Calculated properties

* bare W(110) surface, reaction HfCl4 → HfCl3* + Cl* at a full inhibitor layer of HCOOH (bound by HCOOH → CHO2* + ½ H2; 7.4 per nm²), 10 Pa gas pressure, 1.48 nm² cell: transition-state theory on rev-vdW-DF2//r2SCAN+rVV10 (remark: not checked against measurements; the inhibitors move aside, over an unknown barrier; with estimated vibrations) Arrhenius activation energy of the reaction from the adsorbed state (250 °C) 1.33 eV, log10 of the rate constant of the reaction from the adsorbed state in s⁻¹ (250 °C) 0.3, log10 of the reverse rate constant in s⁻¹ (250 °C) 6.0, log10 of the forward rate per site in s⁻¹, ignoring the reverse reaction (250 °C) -0.8
* pre-reaction adduct for gas-phase formation of HfI3 and SiI(NH2)3 from HfI4 and Si(NH2)3, doublet; second reactant: a molecular model of a K centre, which is a threefold Si with an unpaired electron; surface modeled: silicon nitride: PW6B95-D3(BJ)//ωB97X-D3(BJ) (remark: not checked against measurements; strong spin-orbit coupling is left out) enthalpy at 298 K relative to the separated reactants -154.9 kJ/mol
* hexagonal La2O3 (P-3m1), B on La's site next to a vacancy of La, in the lowest form on its migration path: r²SCAN (remark: a rival form or path lies close; an unsure charge correction; not checked against measurements) relaxation volume (charge -3, Fermi level at the valence band top) 7.5 Å³, relaxation volume (charge -3, Fermi level at the conduction band bottom) 6.6 Å³
* Ru(0001), with a full layer of H in fcc hollows, reaction SiMe3(NMe2) → SiMe3* + NMe2* (SiMe3(NMe2) = (dimethylamino)trimethylsilane), 1.01 nm² cell, gas at 10 Pa: transition-state theory on optB88-vdW//r2SCAN+rVV10 (remark: r2SCAN+rVV10 missed its lab check on sticking probabilities; another reaction may be faster; with estimated vibrations) log10 of the rate constant of the reaction from the adsorbed state in s⁻¹ (250 °C) -9.9
* amorphous Al2O3 film surface with an areal OH density of 7.2/nm², reaction C5H9O2* + H* → tBuCOOH at a full inhibitor layer of pivalic acid (bound by tBuCOOH + OH* → C5H9O2* + H2O; 3.6 per nm²), surface cell area 1.11 nm²: transition-state theory on rev-vdW-DF2//r2SCAN+rVV10 (remark: r2SCAN+rVV10 missed its lab check on layers' densities and losses; one patch of a glass that a learned potential made; the loss may only thin the layer; the slab has a lower form) log10 of the net rate per site in s⁻¹, ignoring competing reactions (150 °C) 3.2, log10 of the net rate per site in s⁻¹, ignoring competing reactions (250 °C) 5.8, log10 of the net rate per site in s⁻¹, ignoring competing reactions (350 °C) 7.2, log10 of the net rate per site in s⁻¹, ignoring competing reactions (450 °C) 8.1
* two-atom system of uncharged O and Hg in free space, zero of energy at infinitely separated atoms, lowest electronic state obtained: scalar-relativistic LDA (remark: not checked against measurements) interaction energy (0.2 Å apart) 9999.7 eV, interaction energy (0.25 Å apart) 6196.7 eV, interaction energy (0.3 Å apart) 4005.8 eV, interaction energy (0.35 Å apart) 2687.2 eV, interaction energy (0.4 Å apart) 1874.1 eV, interaction energy (0.45 Å apart) 1346.3 eV
* O vacancy decorated with 2 H atoms near the amorphous HfO2/amorphous InGa3Zn2O8 interface, a-InGa3Zn2O8 side of interface 1, d = 6.3 Å: HSE (remark: one site in one model; a nearby site is lower; a lower state of another sort isn't counted; a lower structure may be missing; the passivant doesn't stay bonded at the defect; not checked against measurements) binding energy (positive if bound) relative to 2 free H atoms (charge +2 before and after) 6.52 eV
* the gas-phase dissociative electron attachment e⁻ + PO(OH)2 → PO(OH)⁻ + OH: r2SCAN-D4//ωB97X-D3(BJ) (remark: not checked against measurements) thermochemical threshold energy at 0 K 2.13 eV
* dissociation of adsorbed TiI3 into adsorbed TiI2 and adsorbed I on the Si-terminated (021) surface of C49-TiSi2 (indexed with a < c < b): RPBE//rev-vdW-DF2 activation barrier from the adsorbed reactant 0.18 eV
* F-doped amorphous Ga-Zn-O (one F_O, Ga:Zn = 1:5), Fermi level at the conduction band edge, reference states ½F2 and ½O2, oxygen site with original nearest neighbors Ga (1.87 Å) and Zn (2.02, 2.03, 2.12 Å): HISS (remark: a learned potential made the glass; not checked against measurements; one site in one model; the ion has left its site, so it's more like an interstitial near a neutral vacancy) formation energy (charge -1) 0.13 eV
* Hf_ad on Al/Hf-terminated HfAl(111) (CrB prototype), non-reconstructed surface, lowest-γ termination: GGA-PBEsol (remark: not checked against measurements; its lowest form is Hf on Al's site plus Al adatom) effective formation energy (against the bulk, stoichiometric crystal at 300 °C) 1.13 eV
* amorphous In-Ga-Zn-O (In:Ga:Zn = 2:2:1), O atom (bonded to 3 In and 1 Ga; 3.96 Å from the defect) at interstitial H (charge +1; as a hydroxyl; nearest metals In at 2.6 Å, In at 2.8 Å, In at 2.9 Å, In at 3.0 Å and Ga at 3.1 Å): HSE06 on r2SCAN geometries (remark: such values missed their lab check; a learned potential made the glass) quadrupole coupling C_Q of ¹⁷O 3.26 MHz
* an isolated pair of neutral Kr and Sr atoms, lowest electronic state found, the interaction energy over the bare nuclei's repulsion: scalar-relativistic r2SCAN (remark: not checked against measurements) screening function (1.3 Å apart) 0.00456, screening function (1.4 Å apart) 0.00353, screening function (1.5 Å apart) 0.00271, screening function (1.6 Å apart) 0.00208, screening function (1.8 Å apart) 0.00122, screening function (2 Å apart) 0.000703
* amorphous In-Ga-Zn-O (In:Ga:Zn = 5:1:6), O atom (neighbours Ga at 1.86 Å (which has 4 O), Zn at 1.99 Å (4 O), Zn at 2.05 Å (4 O), Zn at 2.14 Å (4 O)), non-defective cell, melt-quench realization 3: r²SCAN (remark: not checked against measurements; a learned potential made the glass) initial-state O 1s binding-energy shift (relative to its element's mean in the defect-free film) 0.88 eV
* beta-gallium oxide, complex of a F-for-O substitution and a Ga monovacancy (FO–VGa), -1 charge state, total spin 1/2, 4-fold coordinated Ga site (mean Ga–O distance 1.84 Å) and 3-fold coordinated O site (mean O–Ga distance 1.91 Å), approximate point group Cs: PBEsol on HSE06 geometries net spin on all the F atoms 0.00 electrons, net spin on all the Ga atoms -0.02 electrons, net spin on all the O atoms 1.02 electrons
* gas-phase reaction Sr(nacnac)2 → Sr(nacnac) + nacnac, nacnac: N,N'-dimethyl-2,4-pentanediiminato: a collision-limit estimate on ωB97M-V//PBE0-D3(BJ) (remark: not checked against measurements) log10 of an upper bound on the high-pressure rate constant in s⁻¹ (200 °C) -23.1, log10 of an upper bound on the high-pressure rate constant in s⁻¹ (300 °C) -15.5, log10 of an upper bound on the high-pressure rate constant in s⁻¹ (400 °C) -10.1
* polar orthorhombic (Pca21) ZrO2 with Sm on 18.8% of the cation sites and compensating vacancies on 4.69% of the O sites, stress-free, one quasi-random Zr26Sm6O61 cell: r2SCAN+rVV10 (remark: the polar phase is strongly distorted) volume per cation site 35.24 Å³, mean polar displacement of the anions from their fluorite sites 0.166 Å
* gas-phase dissociation Rh(iPr-amd)(CO)2 → Rh(iPr-amd)(CO) + CO, iPr-amd: N,N'-diisopropylacetamidinato: B2GP-PLYP-D3(BJ)//ωB97X-D3(BJ) (remark: not checked against measurements) bond dissociation energy at 0 K 2.42 eV
* Ge1 Ir1 La1 (#109), r2SCAN-relaxed structure: LAK + Boltzmann transport with a constant mean free path (remark: not checked against measurements) transverse orbital magnetoresistance Δρ/ρ (averaged over three axes, with field times mean free path at 100 T nm) 1.4 %, transverse orbital magnetoresistance Δρ/ρ (averaged over three axes, with field times mean free path at 1000 T nm) 35 %, longitudinal orbital magnetoresistance Δρ/ρ (averaged over three axes, with field times mean free path at 100 T nm) 0.57 %, longitudinal orbital magnetoresistance Δρ/ρ (averaged over three axes, with field times mean free path at 1000 T nm) 7.8 %
* an O vacancy near the interface of Al2O3 on As-terminated In0.5Ga0.5As(001), 1.0 Å into the amorphous Al2O3 from interface 1, the upper As-terminated (001) face of In0.5Ga0.5As against Al2O3, total charge +1, reaction: H in the O vacancy → the vacancy + H on a nearby anion: HSE06 + transition-state theory with a kT/h prefactor (remark: one path at one site in one model; more than one step, with one saddle converged; not checked against measurements) log10 of the zero-point-corrected forward rate per second (at 125 °C) -11.6, log10 of the zero-point-corrected forward rate per second (at 400 °C) -1.4, log10 of the zero-point-corrected reverse rate per second (at 125 °C) 8.2, log10 of the zero-point-corrected reverse rate per second (at 400 °C) 10.3
* the gas-phase dissociative electron attachment e⁻ + TaCl4(OiPr) → TaCl3(OiPr) + Cl⁻: ωB97M-V//ωB97X-D3(BJ) (remark: not checked against measurements) thermochemical threshold energy at 0 K 0.26 eV
* Mo(110), with half a layer of O in threefold hollows (2×1), surface O atom (bonded to 2 Mo, and to B of the adsorbate; 0.6 Å above the adsorbate-free surface's top heavy atom) beside reacted BCl3 (split into BCl2 (on Mo and O) and Cl (on Mo)), coverage 0.89 per nm²: r2SCAN+rVV10 (remark: other products may be lower) shortest bond length O-Mo 2.15 Å, longest bond length O-Mo 2.24 Å, bond length O-B (to the adsorbate) 1.32 Å
* bare NiSi (010) substrate (Pnma axes, b < a, c), F atom (bonded to Si of the surface) of reacted MoF6 (split into F4Mo (on Ni and Si) and 2 × F (on Si)), adsorbed at a surface density of 0.89 × 10¹⁴ per cm²: RPBE ΔSCF on r2SCAN+rVV10 geometries (remark: not checked against measurements; the thin slab distorts; the surface is metastable, as it has a lower form; other products may be lower) core-level F 1s binding-energy shift (relative to F bonded to Mo in gaseous MoF6, after adding the adsorbate-free surface's work function) -3.38 eV
* β-Si3N4(0001) with 6.0 OH and 6.0 NH per nm², reaction O-H* + HfCp2Me2 → O-Hf(C5H5)2Me* + CH4 (HfCp2Me2 = bis(cyclopentadienyl)dimethylhafnium), 1.50 nm² cell, gas at 10 Pa: transition-state theory on HSE06-D3(BJ)//r2SCAN+rVV10 (remark: r2SCAN+rVV10 missed its lab check on sticking probabilities; the slab has a lower form) Arrhenius activation energy of the reaction from the adsorbed state (250 °C) 0.37 eV, log10 of the rate constant of the reaction from the adsorbed state in s⁻¹ (250 °C) 8.4, log10 of the reverse rate constant in s⁻¹ (250 °C) -10.9, log10 of the reaction probability per collision (250 °C) -2.9